Calculated properties

Calculations on orthorhombic Gd2ZrO5 (Cmcm, orthorhombic) with r2SCAN and HSE06 yield an electronic permittivity of 3.54, an ionic permittivity of 9.37, a refractive index of 1.88, a birefringence of 0.046, a reflectance below the gap of 0.094 and an electronic polarisability of 14.2 Å³ per formula unit.
With r²SCAN, we obtain for monoclinic IrSiTe (P21/c, monoclinic) (evaluated at temperature T = 600 K) a frequency below which heat is carried (50%) of 69 cm-1 and a frequency below which heat is carried (90%) of 115 cm-1.
With r²SCAN, we obtain for hexagonal Sr6MnN5 (P63/mcm, hexagonal) (evaluated at temperature T = 600 K) a lattice thermal conductivity (a) of 1.4 W/(m K), a lattice thermal conductivity (b) of 1.4 W/(m K) and a lattice thermal conductivity (c) of 1.6 W/(m K).
Calculations on holes in La3RhO6 (R-3) with r2SCAN with spin–orbit coupling (remark: The undoped crystal's own electrons and holes change the coefficient by 10 μV/K or more up to 10¹⁸ per cm³ at 900 K, and the second set's often at heavier doping and lower temperature too. Those values hang on the gap, and on giving electrons and holes the same relaxation time. r2SCAN usually makes a gap too narrow. HSE06 gives these bands a gap of 3.23 eV; The holes are so heavy that they may hop rather than move in bands, which the calculation assumes) yield a highest power factor over relaxation time (300 K) of 1.4 ×10¹⁰ W/(m K² s), a highest power factor over relaxation time (600 K) of 1.1 ×10¹⁰ W/(m K² s) and a highest power factor over relaxation time (900 K) of 1.3 ×10¹⁰ W/(m K² s).
Calculations on monoclinic lanthanum orthoniobate with r²SCAN yield a mean phonon frequency (La) of 138 cm-1, a mean phonon frequency (Nb) of 260 cm-1 and a mean phonon frequency (O) of 411 cm-1.
Calculations on LaYSe3 (Pnma) (at 300 K) with r2SCAN+rVV10 yield a cubic forces at classical thermal displacements percent of harmonic of 16, a four phonon percent of heat carrying phonons scattering of 6 and a tunnelling percent of conductivity of 11.
Calculations on orthorhombic CaMg2MoN4 (Pmn21, orthorhombic) with r²SCAN (remark: signs depend on the cell's orientation) yield a piezoelectric strain coefficient (d15) of 1.2 pC/N, a piezoelectric strain coefficient (d24) of 8.2 pC/N, a piezoelectric strain coefficient (d31) of 9.2 pC/N, a piezoelectric strain coefficient (d32) of 2.5 pC/N and a piezoelectric strain coefficient (d33) of -15.7 pC/N.
With r2SCAN with spin–orbit coupling, we obtain for electrons as charge carriers in monoclinic YSc5N6 (C2/m, monoclinic) (remark: The undoped crystal's own electrons and holes change the coefficient by 10 μV/K or more up to 10¹⁹ per cm³ at 600 K and up to 10¹⁹ at 900 K, and the second set's often at heavier doping and lower temperature too. Those values hang on the gap, and on giving electrons and holes the same relaxation time. r2SCAN usually makes a gap too narrow. HSE06 gives these bands a gap of 0.94 eV) a Seebeck coefficient at 600 K (doping 1e+18 per cm³) of -254 μV/K, a Seebeck coefficient at 600 K (doping 1e+19 per cm³) of -334 μV/K, a Seebeck coefficient at 600 K (doping 1e+20 per cm³) of -164 μV/K and a Seebeck coefficient at 600 K (doping 1e+21 per cm³) of -47 μV/K.
Calculations on holes in Hf3GeO8 (P-43m) with HSE06 with spin–orbit coupling yield a highest power factor over relaxation time (300 K) of 37 ×10¹⁰ W/(m K² s), a highest power factor over relaxation time (600 K) of 49 ×10¹⁰ W/(m K² s) and a highest power factor over relaxation time (900 K) of 52 ×10¹⁰ W/(m K² s).
Calculations on electrons as charge carriers in wurtzite-stannite Cu2HgGeS4 with r2SCAN with spin–orbit coupling (remark: The undoped crystal's own electrons and holes change the coefficient by 10 μV/K or more up to 10¹⁸ per cm³ at 600 K and up to 10¹⁹ at 900 K, and the second set's often at heavier doping and lower temperature too. Those values hang on the gap, and on giving electrons and holes the same relaxation time. r2SCAN usually makes a gap too narrow. HSE06 gives these bands a gap of 1.18 eV) yield a Seebeck coefficient at 300 K (doping 1e+18 per cm³) of -210 μV/K, a Seebeck coefficient at 300 K (doping 1e+19 per cm³) of -76 μV/K and a Seebeck coefficient at 300 K (doping 1e+20 per cm³) of -26 μV/K.
Calculations on tetragonal Nb4Co5As5 (I-4, tetragonal) with r²SCAN yield a highest polar longitudinal frequency of 345 cm-1.
With r2SCAN+rVV10, we obtain for dashkovaite (magnesium formate dihydrate) a mean on site force constant (Mg) of 181 N/m, a mean on site force constant (H) of 245 N/m, a mean on site force constant (C) of 942 N/m and a mean on site force constant (O) of 477 N/m.
Calculations on orthorhombic Lu(OH)2Cl (Pnma, orthorhombic) with r2SCAN+rVV10 yield a rms displacement along one axis at 298 K (Lu) of 0.076 Å, a rms displacement along one axis at 298 K (O) of 0.085 Å, a rms displacement along one axis at 298 K (H) of 0.156 Å and a rms displacement along one axis at 298 K (Cl) of 0.102 Å.
With r2SCAN with spin–orbit coupling, we obtain for rhombohedral Ba4PdO6 (R-3c, rhombohedral) a undoped Seebeck coefficient (900 K) of 436 μV/K.
Calculations on orthorhombic InAsSe (Pnma, orthorhombic) (evaluated at temperature T = 300 K) with r2SCAN+rVV10 yield a lattice thermal conductivity of 5.3 W/(m K), an isotopically pure lattice thermal conductivity of 5.4 W/(m K), a lattice thermal conductivity in 100 nm grains of 3.2 W/(m K), a lattice thermal diffusivity of 3.6 mm²/s, an isochoric heat capacity of 1.48 MJ/(m³ K) and a heat capacity weighted anharmonic linewidth percent of frequency of 1.4.
Calculations on BaMn2O(PO4)2 (C2) with r2SCAN+U and HSE06 yield an elastic constant (C11) of 179 GPa, an elastic constant (C12) of 56.8 GPa, an elastic constant (C13) of 68.6 GPa, an elastic constant (C22) of 105 GPa, an elastic constant (C23) of 40.7 GPa and an elastic constant (C33) of 63.4 GPa.
Calculations on orthorhombic GaPSe2S2 (P222, orthorhombic) with r2SCAN+rVV10 (remark: without LO-TO splitting) yield a highest zone-center phonon frequency of 545 cm⁻¹.
Calculations on monoclinic Cu(C4H4N2)(SCN) (P21, monoclinic) with r2SCAN with spin–orbit coupling yield a undoped Seebeck coefficient with scattering by density of states (900 K) of 874 μV/K.
Calculations on tetragonal Sr3CoO5 (I4/mcm, tetragonal) with r2SCAN+U yield a volume of 15 Å³ per atom.
Calculations on Rb2Pt(IO3)6 (R-3) with r²SCAN yield a rms displacement along one axis at 0 K (Rb) of 0.051 Å, a rms displacement along one axis at 0 K (Pt) of 0.029 Å, a rms displacement along one axis at 0 K (I) of 0.036 Å and a rms displacement along one axis at 0 K (O) of 0.066 Å.
With r²SCAN, we obtain for tetragonal Y5Ir3 (P4/ncc, tetragonal) a rms displacement along one axis at 0 K (Y) of 0.041 Å and a rms displacement along one axis at 0 K (Ir) of 0.035 Å.
Calculations on orthorhombic Ti3RuO8 (Immm, orthorhombic) with r²SCAN (remark: In frozen waves, with the same functional and other k-points, the mode nearest to the one at 33i cm⁻¹ lies at 15i, so that frequency is doubtful) yield a highest mode slope of 5.1 cm-1/GPa, a highest mode Gruneisen parameter of 1.54, a least Gruneisen parameter of modes from 50 cm-1 of -5.7 and a bulk modulus of 241 GPa.
With r²SCAN, we obtain for orthorhombic RbSc3F10 (Pmma, orthorhombic) a strongest infrared line of 384 cm-1, a strongest infrared line's intensity of 1128 km/mol, a total infrared intensity of 6016 km/mol and a highest polar longitudinal frequency of 649 cm-1.
With r²SCAN, we obtain for orthorhombic Mg2SiSe4 (Pnma, orthorhombic) (evaluated at temperature T = 300 K) a frequency below which heat is carried in 100 nm grains (50%) of 54 cm-1 and a frequency below which heat is carried in 100 nm grains (90%) of 125 cm-1.